DFT results

Q: What does r²SCAN give for neutral interstitial carbon in NbTaC2 (P-6m2) (32-atom cell)?
A: The density of states within about 0.4 eV of the Fermi level is 0.335 states/eV per atom.

Task: estimate the HSE06+D3(BJ) result for a germanium dopant on a tellurium site in Sb2Se2Te (R3m) (1 in 7).
Answer: calculated widest gap near the Fermi level 0.264 eV and calculated gap between filled and empty levels 0.141 eV